Simulation summary

| Crystal | System | Method | Remark | Resonant phonon-scattering frequency [THz] |
|---|---|---|---|---|
| 4H-SiC | point defect Er_Si, 4H polytype, quasicubic silicon site, -1 charge state | PBEsol (partly with r²SCAN force constants) + T-matrix | not checked against measurements; the defect's scattering is probably a little low; a weak resonance can come from the cell's size; from a small supercell, whose images affect the defect strongly | 2.9 |